Mg2Al2Te5 (P-3m1) was studied in optB88-vdW (remark: doubtful: it includes the strain energy of another functional's geometry), where its heat of formation equals -0.68 eV per atom.